First-principles data

Mg3Ir2Si3 (Pnma, no. 62) / r²SCAN / n(Ir 5d) per atom summed over filled states 8.3 / barycentre of the filled part of the Ir 5d band referenced to the Fermi energy -3.92 eV / n(Si 3p) per atom summed over filled states 3.2 / barycentre of the filled part of the Si 3p band referenced to the Fermi energy -4.07 eV
Ti5Ga2As (Amm2, no. 38) / r²SCAN / n(Ti 3d) per atom summed over filled states 2.9 / barycentre of the filled part of the Ti 3d band referenced to the Fermi energy -1.45 eV / n(Ga 4s) per atom summed over filled states 1.2 / barycentre of the filled part of the Ga 4s band referenced to the Fermi energy -6.73 eV / n(Ga 4p) per atom summed over filled states 2.7 / barycentre of the filled part of the Ga 4p band referenced to the Fermi energy -2.31 eV
Zr8MnGa2 (Immm, no. 71) / r²SCAN / n(Zr 4d) per atom summed over filled states 3.1 / barycentre of the filled part of the Zr 4d band referenced to the Fermi energy -1.54 eV / n(Mn 3d) per atom summed over filled states 5.9 / barycentre of the filled part of the Mn 3d band referenced to the Fermi energy -1.85 eV / n(Ga 4s) per atom summed over filled states 1.2 / barycentre of the filled part of the Ga 4s band referenced to the Fermi energy -6.70 eV
Ca2In2O5 (Pnma, no. 62) / r²SCAN / n(In 5s) per atom summed over filled states 0.6 / mean energy of the filled indium 5s states measured from the valence band edge -5.00 eV / n(In 5p) per atom summed over filled states 0.8 / mean energy of the filled indium 5p states measured from the valence band edge -3.00 eV / n(O 2p) per atom summed over filled states 5.1 / mean energy of the filled oxygen 2p states measured from the valence band edge -1.97 eV
Bi3InS6 (R3m, no. 160) / r2SCAN+rVV10 / n(S 3p) per atom summed over filled states 4.6 / mean energy of the filled sulfur 3p states measured from the valence band edge -2.47 eV
Ba2SrIn (P4/mmm, no. 123) / r²SCAN / n(Ba 5p) per atom summed over filled states 6.0 / barycentre of the filled part of the Ba 5p band referenced to the Fermi energy -14.41 eV / n(In 5s) per atom summed over filled states 1.7 / barycentre of the filled part of the In 5s band referenced to the Fermi energy -5.06 eV / n(In 5p) per atom summed over filled states 3.0 / barycentre of the filled part of the In 5p band referenced to the Fermi energy -1.00 eV
La6Rh3Au (P2_1/m, no. 11) / r²SCAN / n(Au 5d) per atom summed over filled states 9.6 / barycentre of the filled part of the Au 5d band referenced to the Fermi energy -4.96 eV
CaZn(TeO3)2 (C2/c, no. 15) / r2SCAN+rVV10 / n(O 2p) per atom summed over filled states 5.1 / mean energy of the filled oxygen 2p states measured from the valence band edge -2.51 eV
LiCdSbF6 (P312, no. 149) / r²SCAN / n(Cd 4d) per atom summed over filled states 9.9 / mean energy of the filled cadmium 4d states measured from the valence band edge -6.79 eV / n(Sb 5s) per atom summed over filled states 1.8 / mean energy of the filled antimony 5s states measured from the valence band edge -5.66 eV / n(Sb 5p) per atom summed over filled states 1.0 / mean energy of the filled antimony 5p states measured from the valence band edge -5.28 eV
Li3In(PO4)2 (C2/m, no. 12) / r²SCAN / n(O 2p) per atom summed over filled states 5.1 / mean energy of the filled oxygen 2p states measured from the valence band edge -2.84 eV
TiTe3O8 (Ia-3) / r²SCAN / n(O 2p) per atom summed over filled states 5.0 / mean energy of the filled oxygen 2p states measured from the valence band edge -2.48 eV
ZnMoF5 (C2/c) / r2SCAN+U / n(Zn 3d) per atom summed over filled states 9.9 / mean energy of the filled zinc 3d states measured from the valence band edge -4.76 eV / n(Mo 4d) per atom summed over filled states 3.8 / mean energy of the filled molybdenum 4d states measured from the valence band edge -2.44 eV / n(F 2p) per atom summed over filled states 5.7 / mean energy of the filled fluorine 2p states measured from the valence band edge -4.46 eV
Pd6PtCu5 (P2/m, no. 10) / r²SCAN / n(Pd 4d) per atom summed over filled states 9.4 / barycentre of the filled part of the Pd 4d band referenced to the Fermi energy -2.68 eV / n(Pt 5d) per atom summed over filled states 9.0 / barycentre of the filled part of the Pt 5d band referenced to the Fermi energy -3.14 eV / n(Cu 3d) per atom summed over filled states 9.8 / barycentre of the filled part of the Cu 3d band referenced to the Fermi energy -2.17 eV
BiFeO(AsO4) (P-1, no. 2) / r2SCAN+U / n(As 4s) per atom summed over filled states 0.5 / mean energy of the filled arsenic 4s states measured from the valence band edge -10.19 eV / n(As 4p) per atom summed over filled states 1.2 / mean energy of the filled arsenic 4p states measured from the valence band edge -6.52 eV / n(O 2p) per atom summed over filled states 5.0 / mean energy of the filled oxygen 2p states measured from the valence band edge -4.26 eV
SrSn2Bi (P4/mmm, no. 123) / r2SCAN+rVV10 / n(Bi 6p) per atom summed over filled states 3.5 / barycentre of the filled part of the Bi 6p band referenced to the Fermi energy -2.58 eV
BaPd4Ga4 (I4/m) / r²SCAN / n(Ba 5p) per atom summed over filled states 5.9 / barycentre of the filled part of the Ba 5p band referenced to the Fermi energy -14.00 eV / n(Pd 4d) per atom summed over filled states 9.3 / barycentre of the filled part of the Pd 4d band referenced to the Fermi energy -3.37 eV / n(Ga 4s) per atom summed over filled states 1.2 / barycentre of the filled part of the Ga 4s band referenced to the Fermi energy -6.74 eV
RbLiCu2(SO4)2(OH)·H2O (Cm, no. 8) / r2SCAN+U / n(Rb 4p) per atom summed over filled states 6.0 / mean energy of the filled rubidium 4p states measured from the valence band edge -10.31 eV / n(Cu 3d) per atom summed over filled states 9.5 / mean energy of the filled copper 3d states measured from the valence band edge -2.86 eV / n(H 1s) per atom summed over filled states 0.3 / mean energy of the filled hydrogen 1s states measured from the valence band edge -9.48 eV
Hf2TiAlN (P4/mmm, no. 123) / r²SCAN / n(Hf 5d) per atom summed over filled states 3.0 / barycentre of the filled part of the Hf 5d band referenced to the Fermi energy -2.68 eV / n(Ti 3d) per atom summed over filled states 2.8 / barycentre of the filled part of the Ti 3d band referenced to the Fermi energy -2.04 eV / n(Al 3p) per atom summed over filled states 2.4 / barycentre of the filled part of the Al 3p band referenced to the Fermi energy -2.85 eV
Cs2RbScF6 (I4/m, no. 87) / r²SCAN / n(Cs 5p) per atom summed over filled states 5.9 / mean energy of the filled cesium 5p states measured from the valence band edge -4.55 eV / n(Rb 4p) per atom summed over filled states 6.0 / mean energy of the filled rubidium 4p states measured from the valence band edge -6.60 eV / n(Sc 3d) per atom summed over filled states 1.0 / mean energy of the filled scandium 3d states measured from the valence band edge -1.36 eV
Bi3GaO6 (P21/c) / r²SCAN / n(Bi 6s) per atom summed over filled states 1.8 / mean energy of the filled bismuth 6s states measured from the valence band edge -8.48 eV / n(Bi 6p) per atom summed over filled states 1.4 / mean energy of the filled bismuth 6p states measured from the valence band edge -3.86 eV / n(Ga 4s) per atom summed over filled states 0.5 / mean energy of the filled gallium 4s states measured from the valence band edge -5.94 eV
K2PaI8 (C2/m, no. 12) / r2SCAN+rVV10 / n(K 3p) per atom summed over filled states 6.0 / barycentre of the filled part of the K 3p band referenced to the Fermi energy -14.16 eV / n(Pa 6d) per atom summed over filled states 2.8 / n(Pa 5f) per atom summed over filled states 1.7 / barycentre of the filled part of the Pa 5f band referenced to the Fermi energy -2.31 eV / n(I 5p) per atom summed over filled states 5.2
Rb2Cu2ZrTe4 (C222, no. 21) / r2SCAN+rVV10 / n(Te 5s) per atom summed over filled states 1.8 / mean energy of the filled tellurium 5s states measured from the valence band edge -10.84 eV / n(Te 5p) per atom summed over filled states 4.7 / mean energy of the filled tellurium 5p states measured from the valence band edge -2.41 eV
C7H5F2NO (P21/c) / r2SCAN+rVV10 / n(N 2p) per atom summed over filled states 4.1 / mean energy of the filled nitrogen 2p states measured from the valence band edge -5.06 eV / n(F 2p) per atom summed over filled states 5.3 / mean energy of the filled fluorine 2p states measured from the valence band edge -5.64 eV
Na2PdSnF8 (P-1, no. 2) / r²SCAN / n(F 2p) per atom summed over filled states 5.6 / mean energy of the filled fluorine 2p states measured from the valence band edge -4.23 eV